Computed values

Formula & Symmetry & Case & Theory & Remark & Result & expt. \\
\hline
Mn$_2$CaSrO$_5$ & Pmmm, No. 47 & - & GGA-PBEsol & - & density of states N(E) averaged over approximately E$_F$ ± 0.2 eV 0.126 states/eV per atom; DOS spin polarization near E$_F$ 33.42 %; largest atomic spin magnetic moment 3.170 μ_B & - \\
Al$_4$N$_2$PAs & Pm, No. 6 & - & GGA-PBE & - & density of states N(E) averaged over approximately E$_F$ ± 0.2 eV 0.088 states/eV per atom & - \\
cubic Laves phase Al$_2$Lu & Fd$\bar{3}$m, No. 227 & - & GGA-PBE & - & density of states N(E) averaged over approximately E$_F$ ± 0.2 eV 0.589 states/eV per atom & - \\
Al$_4$NiCu$_3$ & R3, No. 146 & - & GGA-PBE & - & density of states N(E) averaged over approximately E$_F$ ± 0.2 eV 0.261 states/eV per atom & - \\
hexagonal hafnium diboride & - & - & PW91 & - & density of states N(E) averaged over approximately E$_F$ ± 0.2 eV 0.101 states/eV per atom & - \\
NiPtFeMn & Cmmm, No. 65 & under 1.5 GPa pressure & r²SCAN & - & density of states N(E) averaged over approximately E$_F$ ± 0.2 eV 0.690 states/eV per atom; DOS spin polarization near E$_F$ 4.15 %; largest atomic spin magnetic moment 2.921 μ_B & - \\
Pt$_2$Ni$_2$GeSi$_3$ & Pm, No. 6 & - & GGA-PBEsol & - & density of states N(E) averaged over approximately E$_F$ ± 0.2 eV 0.297 states/eV per atom & - \\
Zr2SeTe3 & P3m1 & +3% shear strain between [11-20] and [0001] & PBE+D3(BJ) & - & density of states N(E) averaged over approximately E$_F$ ± 0.2 eV 0.305 states/eV per atom; E(ε) − E(0) 1.648 meV per atom; shear stress τ 0.635 GPa & - \\
CTe$_3$S & Cm, No. 8 & - & rev-vdW-DF2 & - & density of states N(E) averaged over approximately E$_F$ ± 0.2 eV 0.257 states/eV per atom & - \\
Ru$_5$W$_4$Ti & P4/mmm, No. 123 & ε$_{biax}$ = +2.4% in the (001) plane, all other strains zero & LDA & - & density of states N(E) averaged over approximately E$_F$ ± 0.2 eV 0.909 states/eV per atom & - \\
Pb$_2$SrBaO$_6$ & P4/mmm, No. 123 & - & GGA-PBEsol & doubtful & density of states N(E) averaged over approximately E$_F$ ± 0.2 eV 0.079 states/eV per atom & - \\
CdMg2Bi2 & P-3m1 & - & GGA-PBEsol & - & density of states N(E) averaged over approximately E$_F$ ± 0.2 eV 0.290 states/eV per atom & - \\
TaWGe$_2$Si$_2$ & P4/mmm, No. 123 & - & LDA & - & density of states N(E) averaged over approximately E$_F$ ± 0.2 eV 0.247 states/eV per atom & - \\
AuPt & P4/mmm, No. 123 & under biaxial strain of -0.5% in the (110) plane & GGA-PBEsol & - & density of states N(E) averaged over approximately E$_F$ ± 0.2 eV 0.837 states/eV per atom; mean Fermi velocity ⟨v$_F$⟩ 4.842 10⁵ m/s; E(ε) − E(0) 0.287 meV per atom; average in-plane stress (tensile positive) -0.646 GPa & - \\
NaSrNbBiO6 & F-43m & - & GGA-PBEsol & - & density of states N(E) averaged over approximately E$_F$ ± 0.2 eV 0.175 states/eV per atom & - \\
rocksalt titanium nitride & Fm$\bar{3}$m, No. 225 & under biaxial strain of +0.75% in the (001) plane & GGA-PBE & - & density of states N(E) averaged over approximately E$_F$ ± 0.2 eV 0.436 states/eV per atom; mean Fermi velocity ⟨v$_F$⟩ 6.856 10⁵ m/s; E(ε) − E(0) 1.933 meV per atom; average in-plane stress (tensile positive) 4.564 GPa & - \\
VTi$_4$CN$_4$ & R3m, No. 160 & under biaxial strain of +1.5% in the (0001) plane & LDA & - & density of states N(E) averaged over approximately E$_F$ ± 0.2 eV 0.477 states/eV per atom; E(ε) − E(0) 7.721 meV per atom; average in-plane stress (tensile positive) 8.947 GPa & - \\
PbSnGe$_2$ & P$\bar{4}$m2, No. 115 & - & vdW-DF-cx & - & density of states N(E) averaged over approximately E$_F$ ± 0.2 eV 0.117 states/eV per atom & - \\
VAlO3 & R-3 & - & revPBE & doubtful: the average over energy may be far from the value at the Fermi level itself, and can even change the other way & density of states N(E) averaged over approximately E$_F$ ± 0.2 eV 0.500 states/eV per atom & - \\
PtSnNbS$_6$ & Cm, No. 8 & ε$_{biax}$ = -2.4% in the (010) plane, all other strains zero & PBE+D3(BJ) & - & density of states N(E) averaged over approximately E$_F$ ± 0.2 eV 0.407 states/eV per atom; E(ε) − E(0) 7.910 meV per atom; average in-plane stress (tensile positive) -2.592 GPa & - \\
B2 FeCo & Pm$\bar{3}$m, No. 221 & - & GGA-PBEsol & - & density of states N(E) averaged over approximately E$_F$ ± 0.2 eV 0.691 states/eV per atom; mean Fermi velocity ⟨v$_F$⟩ 3.980 10⁵ m/s; DOS spin polarization near E$_F$ -56.60 %; largest atomic spin magnetic moment 2.800 μ_B; relative total energy (Amm2 phase taken as zero) -48.70 meV per atom & ordered moment 2.8 μB (for Fe, ordered alloy, approximate, neutron diffraction and magnetization) \\
Sr2RuSnO6 & I4/m & -1% biaxial strain in the (100) plane & BLYP & not the ground state & density of states N(E) averaged over approximately E$_F$ ± 0.2 eV 0.412 states/eV per atom; DOS spin polarization near E$_F$ -99.71 %; largest atomic spin magnetic moment 1.351 μ_B & - \\
Al$_2$WB$_2$ & Imm2, No. 44 & using the CrAl$_2$B$_2$ cell parameters & GGA-PBE & doubtful & density of states N(E) averaged over approximately E$_F$ ± 0.2 eV 0.089 states/eV per atom & - \\
rocksalt scandium nitride & - & - & LDA & - & density of states N(E) averaged over approximately E$_F$ ± 0.2 eV 0.035 states/eV per atom; Voigt–Reuss–Hill shear modulus 172.2 GPa; modulus of elasticity (Hill average) 409.8 GPa; c$_{11}$ 445.8 GPa; c$_{12}$ 107.9 GPa; c$_{44}$ 174.3 GPa & - \\
Pd2NiZn & Pmm2 & - & GGA-PBE & - & density of states N(E) averaged over approximately E$_F$ ± 0.2 eV 0.935 states/eV per atom; mean Fermi velocity ⟨v$_F$⟩ 2.684 10⁵ m/s; DOS spin polarization near E$_F$ -27.98 %; largest atomic spin magnetic moment 0.249 μ_B & - \\
GeGa$_2$S$_4$ & I$\bar{4}$m2, No. 119 & - & GGA-PBEsol & - & density of states N(E) averaged over approximately E$_F$ ± 0.2 eV 0.225 states/eV per atom & - \\
Ga$_3$SbN$_4$ & P$\bar{4}$3m, No. 215 & - & r²SCAN & - & density of states N(E) averaged over approximately E$_F$ ± 0.2 eV 0.220 states/eV per atom & - \\
AgF & I4/mmm & - & rev-vdW-DF2 & - & density of states N(E) averaged over approximately E$_F$ ± 0.2 eV 0.308 states/eV per atom; mean Fermi velocity ⟨v$_F$⟩ 2.275 10⁵ m/s & - \\
CuFeRe$_2$ & Pmm2, No. 25 & -1.2% [001] uniaxial strain & GGA-PBE & - & density of states N(E) averaged over approximately E$_F$ ± 0.2 eV 0.763 states/eV per atom; mean Fermi velocity ⟨v$_F$⟩ 3.717 10⁵ m/s; DOS spin polarization near E$_F$ -7.33 %; largest atomic spin magnetic moment 1.638 μ_B; E(ε) − E(0) 1.799 meV per atom; uniaxial normal stress (compression negative) -3.615 GPa & - \\
FeY$_2$O$_4$ & I4/mmm, No. 139 & under 4 GPa pressure & GGA-PBEsol & - & density of states N(E) averaged over approximately E$_F$ ± 0.2 eV 0.355 states/eV per atom; DOS spin polarization near E$_F$ -59.94 %; largest atomic spin magnetic moment 2.411 μ_B & - \\
Pd2Co2GeSi & P-6m2 & - & GGA-PBE & not the ground state & density of states N(E) averaged over approximately E$_F$ ± 0.2 eV 0.653 states/eV per atom; DOS spin polarization near E$_F$ -32.86 %; largest atomic spin magnetic moment 1.170 μ_B & - \\
orthorhombic nickel monosilicide & Pnma, No. 62 & under biaxial strain of -0.8% in the (001) plane & GGA-PBEsol & - & density of states N(E) averaged over approximately E$_F$ ± 0.2 eV 0.269 states/eV per atom; E(ε) − E(0) 1.574 meV per atom; average in-plane stress (tensile positive) -2.471 GPa & - \\